r2SCAN meta-GGA predicts that an O atom (neighbours Ga at 1.86 Å (which has 4 O), In at 2.10 Å (5 O), In at 2.10 Å (4 O); 2.46 Å from the defect) at interstitial H (charge 0; as H on metal; nearest metals Zn at 1.8 Å, In at 2.2 Å, In at 3.0 Å, Zn at 3.1 Å and Zn at 3.3 Å) in low-density a-InGaZnO4 (ρ = 5.53 g/cm³) (remark: a learned potential made the glass; the structure isn't a minimum in HSE06; this form is never the stable one in HSE06) has a l = 0 component of the spin population in the atom's PAW augmentation sphere of 0.003 electrons and a l = 1 projected spin population in the atom's PAW augmentation sphere of 0.044 electrons.